DFT results

Within LDA+SOC, AuBe5-type Ni$_{5}$U is found to have a volume of 12.0 Å³/atom.